Simulation summary

Formula & System & Functional & Remark & Quadrupole coupling C_Q of ¹⁷O [MHz] \\
\hline
InGaZnO₄ in a low-density amorphous state at 5.24 g/cm³ & O atom (bonded to 1 Ga and 2 Zn; 3.01 Å from the defect) at an O vacancy holding one H (charge -1; as H on metal; the missing O was bonded to 2 Ga and 1 Zn; nearest metals Ga at 1.8 Å, Ga at 1.9 Å, Zn at 2.4 Å, Zn at 3.1 Å and Zn at 3.3 Å) & LAK on r2SCAN geometries & such values missed their lab check; a learned potential made the glass; metals trap two of the electrons, and in HSE06 such forms are almost never as stable as charge +1 & 2.61 \\